[vdW-DF2] Mg2CdZn3O6 [R3]: hole eff. mass (directional harmonic avg.) = 0.679 m_0, isotropic shear modulus μ (Hill approximation) = 39.27 GPa, E_Hill = 104.8 GPa, max. Γ phonon freq. (computed cell) = 546.7 cm-1, polycrystalline Poisson's ratio ν (Hill average) = 0.335, speed of sound (longitudinal, polycrystalline) = 5.863 km s⁻¹
[r²SCAN+D3(BJ)] K3NaTeSeO6 [P3]: hole eff. mass (directional harmonic avg.) = 2.002 m_0, alloy formation enthalpy from the P-3 parent compounds K3NaTe2O6 and K3NaSe2O6 = 2.027 meV atom⁻¹
[PBE+D3(BJ)] TiSn4S10 [C2/m]: hole eff. mass (directional harmonic avg.) = 0.498 m_0
[DFT (LDA)] In2Ga2AlP2As3 [Cm]: hole eff. mass (directional harmonic avg.) = 0.111 m_0
[PBE+D3(BJ)] Hg3AsSe3SI [P63mc], sheet, 2 layers: hole eff. mass (directional harmonic avg.) = 0.468 m_0
[DFT-PBE] Lu2TaNbO8 [P2]: hole eff. mass (directional harmonic avg.) = 1.986 m_0, isotropic shear modulus μ (Hill approximation) = 42.99 GPa, E_Hill = 112.0 GPa, max. Γ phonon freq. (computed cell) = 786.4 cm-1, polycrystalline Poisson's ratio ν (Hill average) = 0.302, speed of sound (longitudinal, polycrystalline) = 4.288 km s⁻¹
[DFT (LDA)] Hf2SnGeO8 [Pm]: hole eff. mass (directional harmonic avg.) = 2.770 m_0
[DFT-PBEsol] AlInGa4P4As2 [Cm]: hole eff. mass (directional harmonic avg.) = 0.190 m_0, isotropic shear modulus μ (Hill approximation) = 44.27 GPa, E_Hill = 111.3 GPa, max. Γ phonon freq. (computed cell) = 406.8 cm-1, alloy formation enthalpy from the Imm2 parent compounds InGa2P2As and AlGa2P2As = 3.016 meV atom⁻¹
[rev-vdW-DF2] WMoTe4 [Pmma] (remark: doubtful): hole eff. mass (directional harmonic avg.) = 1.564 m_0
[r²SCAN+D3(BJ)] W4SSe7 [Cm]: hole eff. mass (directional harmonic avg.) = 0.800 m_0
[DFT-PBE] NaLiTaNbO6 [R3]: hole eff. mass (directional harmonic avg.) = 2.314 m_0
[DFT-PBE] CdHgZnTe3 [Imm2]: hole eff. mass (directional harmonic avg.) = 0.079 m_0
[GLLB-SC] red HgI2, nanosheet, 2 layers: hole eff. mass (directional harmonic avg.) = 0.794 m_0
[r²SCAN+rVV10] B2O3 [R-3c], nanosheet, 4 layers: hole eff. mass (directional harmonic avg.) = 1.230 m_0
[RPBE] tetragonal TlInSe2 [I4/mcm]: hole eff. mass (directional harmonic avg.) = 0.569 m_0
[DFT-r2SCAN] O1-NiO2, nanosheet, 2 layers (remark: doubtful): hole eff. mass (directional harmonic avg.) = 3.017 m_0
[DFT-r2SCAN] BaSrHf2O6 [Fm-3m] (remark: doubtful): hole eff. mass (directional harmonic avg.) = 1.257 m_0
[PBEsol+U] Zn5Se2Te3 [R3m]: hole eff. mass (directional harmonic avg.) = 0.254 m_0
[DFT-PBE] BaSrTiSnO6 [Pmmm]: hole eff. mass (directional harmonic avg.) = 1.134 m_0
[DFT-r2SCAN] InAlGa2Sb4 [Pmm2]: hole eff. mass (directional harmonic avg.) = 0.078 m_0
[DFT-PBE] In3AlGa2Se6, nanosheet: hole eff. mass (directional harmonic avg.) = 2.621 m_0
[DFT-r2SCAN] Ti2CO6 [C222] (remark: doubtful): hole eff. mass (directional harmonic avg.) = 1.937 m_0
[DFT-PBEsol] SnSi2Ge3N8 [Pm] (remark: doubtful): hole eff. mass (directional harmonic avg.) = 1.750 m_0
[PBEsol+D3(BJ)] Li6Cl4IBr [Cmmm]: hole eff. mass (directional harmonic avg.) = 0.731 m_0, isotropic shear modulus μ (Hill approximation) = 23.01 GPa, E_Hill = 56.34 GPa, max. Γ phonon freq. (computed cell) = 420.5 cm-1, polycrystalline Poisson's ratio ν (Hill average) = 0.224, speed of sound (longitudinal, polycrystalline) = 4.613 km s⁻¹